Calculated properties

[r2SCAN] Sr11Mg2Si10 in C2/m, neutral Si vacancy, site 4i at 0.24 0 0.25, Si-rich: E_f (unrelaxed) = 2.24 eV, net magnetic moment change Δμ = 0.1 μB
[r²SCAN+rVV10] Ag2CdSnSe2S2 in Fmm2, neutral Sn vacancy (V_Sn), Sn-rich regime (remark: ends as Se on Sn's site beside a vacancy of Se): E_f (unrelaxed) = 5.49 eV, net magnetic moment change Δμ = 0.0 μB
[r2SCAN] Y3Sn4 in Cmcm, neutral Y vacancy (V_Y), Y-rich chemical potential, lattice site 4c, frac. coords. [0, 0.06, 0.25]: E_f (unrelaxed) = 3.36 eV
[r2SCAN] fluorite-type samarium dihydride, neutral Sm vacancy (V_Sm), Sm-rich regime: E_f (unrelaxed) = 4.19 eV
[r2SCAN] double perovskite Ba2HoRuO6, neutral Ba vacancy (V_Ba), Ba-rich regime: E_f (unrelaxed) = 9.17 eV, net magnetic moment change without the 4f contribution = 0.0 μB
[r2SCAN] zinc(II) sulfide (ZnS) in P63mc, neutral S vacancy (V_S), 2b position, (x, y, z) = (1/3, 2/3, 0.11), S-rich chemical potential: E_f (unrelaxed) = 4.60 eV, net magnetic moment change Δμ = 0.0 μB
[r2SCAN] ilmenite zinc metastannate, neutral Zn vacancy (V_Zn), Zn-rich regime: E_f (unrelaxed) = 7.61 eV, net magnetic moment change Δμ = 2 μB
[r2SCAN] bcc iron in Im-3m, neutral lattice vacancy (V_Fe), Fe-rich regime: E_f (unrelaxed) = 2.66 eV, net magnetic moment change Δμ = -1.5 μB
[r²SCAN+rVV10] α-vanadia in Pmmn, neutral vanadium vacancy (Vac_V), V-rich regime: E_f (unrelaxed) = 16.37 eV, net magnetic moment change Δμ = 1 μB
[r2SCAN] lanthanum aluminum oxide (LaAlO3) in I4/mcm, neutral Al vacancy (V_Al), Al-rich regime: E_f (unrelaxed) = 14.32 eV, net magnetic moment change Δμ = 1 μB
[r2SCAN] Mg30CdZnO32 in P4/mmm, neutral Cd vacancy (V_Cd), Cd-rich regime: E_f (unrelaxed) = 4.60 eV
[r2SCAN] Pb2CdTeO6 in C2/c, neutral O vacancy (V_O), at (0.16, 0.05, 0.85), Wyckoff 8f, μ_O at the O-rich limit: E_f (unrelaxed) = 3.47 eV, net magnetic moment change Δμ = 0.0 μB
[r2SCAN] SrMg2N2 in P-3m1, neutral Sr vacancy (V_Sr), Sr-rich regime: E_f (unrelaxed) = 6.34 eV, net magnetic moment change Δμ = 0.0 μB
[r2SCAN] Zr3Zn3C in Fd-3m, neutral Zr vacancy (V_Zr), Zr-rich regime: E_f (unrelaxed) = 3.93 eV, net magnetic moment change Δμ = 0.0 μB
[r2SCAN] Ag3BiSe4 in C2/m, neutral Ag vacancy (V_Ag), 2a site (0, 0, 0), Ag-rich conditions: E_f (unrelaxed) = 0.66 eV, net magnetic moment change Δμ = 0.0 μB
[r²SCAN+rVV10] Ga7AlSb8 in F-43m, neutral Sb vacancy, site 16e at 0.88 0.88 0.88, Sb-rich (remark: ends as Ga on Sb's site beside a vacancy of Ga): E_f (unrelaxed) = 3.77 eV
[r2SCAN] Ta5N6 in P63/mcm, neutral N vacancy (V_N), N-rich regime: E_f (unrelaxed) = 3.16 eV, net magnetic moment change Δμ = 0.0 μB
[r2SCAN] Sr3Al2Si2 in Immm, neutral Al vacancy (V_Al), Al-rich regime: E_f (unrelaxed) = 2.03 eV
[r2SCAN] silver(I) nitrate (AgNO3) in R3c, neutral Ag vacancy (V_Ag), Ag-rich regime: E_f (unrelaxed) = 1.35 eV, net magnetic moment change Δμ = 1 μB
[r2SCAN] barium zinc niobate (Ba3ZnNb2O9) in P-3m1, neutral O vacancy (V_O), Wyckoff 6i, x = 0.17, y = 0.83, z = 0.68, oxygen-rich growth: E_f (unrelaxed) = 6.46 eV, net magnetic moment change Δμ = 0.0 μB
[r²SCAN+rVV10] YbBi2 in Cmcm, neutral Yb vacancy (V_Yb), Yb-rich regime: E_f (unrelaxed) = 2.59 eV, net magnetic moment change Δμ = 0.0 μB
[r2SCAN] L12 FeNi3 in Pm-3m, neutral Fe vacancy (V_Fe), Fe-rich regime: E_f (unrelaxed) = 1.88 eV, net magnetic moment change Δμ = -3.3 μB
[r2SCAN] defect chalcopyrite zinc gallium selenide, neutral Zn vacancy (V_Zn), Zn-rich regime: E_f (unrelaxed) = 3.74 eV, net magnetic moment change Δμ = 2 μB
[r2SCAN] ZrCoSi in Pnma, neutral Si vacancy (V_Si), Si-rich regime: E_f (unrelaxed) = 4.38 eV, net magnetic moment change Δμ = -1.5 μB